Simulation summary

compound & space group & system & functional & remark & formation energy from the elements [eV atom⁻¹] \\
\hline
ordered Hg$_{0.375}$Zn$_{0.625}$S$_{0.75}$Te$_{0.25}$ & P3m1 & - & r2SCAN+SOC & doubtful: it includes the strain energy of another functional's geometry & -0.57 \\
Ga$_{2}$Co$_{4}$FeMn & R$\bar{3}$m & R-3m order with 50% unlike pairs & MACE-MPA-0 (machine-learned potential) & - & -0.19 \\
HfZr4C4N & I4/mmm & - & HSE06 & doubtful: it includes the strain energy of another functional's geometry & -1.24 \\
Mn$_{2}$PbCl$_{6}$ & P$\bar{3}$1m & - & PBEsol & - & -1.09 \\
In$_{5}$C$_{3}$P & P6$_{3}$mc & - & revTPSS & doubtful: it includes the strain energy of another functional's geometry & 0.74 \\
RbAsS3 & Immm & - & mBEEF & doubtful: it includes the strain energy of another functional's geometry & -0.63 \\
MnMgO$_{3}$ & Cmcm & - & PBEsol & not the ground state & -2.00 \\
Ta2ReS2Se4 & P3m1 & - & LDA & - & -0.69 \\